{"compound": "interface between CuPd(110) and Mo-terminated Mo2B(001) (CuAl2 structure)", "method": "r2SCAN+rVV10", "work of separation W_sep [J/m2]": 4.49, "min(W_sep, 2γ_metal) [J/m2]": 3.90, "wetting angle θ [°]": 0, "interfacial distance [Å]": 2.23}
{"compound": "ZrRh3 on Ga2AsP(001)", "method": "r2SCAN meta-GGA", "interfacial energy γ [J/m2]": 0.08}
{"compound": "interface between Cu(111) and SrMoO4(001) (scheelite structure)", "method": "r2SCAN+rVV10", "remark": "this method failed a lab check: a work of adhesion's change between two substrates", "work of separation W_sep [J/m2]": 0.63, "min(W_sep, 2γ_metal) [J/m2]": 0.63, "wetting angle θ [°]": 131}
{"compound": "HfSn on GaN(0001)", "method": "r2SCAN with HSE06 band edges", "remark": "this method failed its lab check", "n-SBH [eV]": 0.33, "p-SBH [eV]": 2.82}
{"compound": "GaAsSb (18.75% Sb)/ZnS0.25Se0.4375Te0.3125, (110) orientation, at the in-plane lattice constant of GaAs", "method": "HSE06 with spin–orbit coupling", "remark": "this method failed a lab check: barrier for electrons", "band offset CBM(ZnS0.25Se0.4375Te0.3125) − CBM(GaAs0.8125Sb0.1875) [eV]": 0.068}
{"compound": "P-3m1 BaMg2As2(0001) on P63mc GaN(11-20)", "method": "r2SCAN+rVV10 with HSE06 band edges", "band offset VBM(BaMg2As2) − VBM(GaN) [eV]": 0.82, "band offset CBM(BaMg2As2) − CBM(GaN) [eV]": -0.80}
{"compound": "Pd3Pb on ZnO(000-1)", "method": "r2SCAN meta-GGA", "interfacial energy γ [J/m2]": 1.09}
{"compound": "Te(10-10) [P3_121]/RbLuSe2(10-14) [R-3m] junction", "method": "r2SCAN+rVV10", "work of separation W_sep [J/m2]": 0.35, "minimum distance across the interface d_min [Å]": 2.95, "interfacial dipole energy [eV]": 0.57}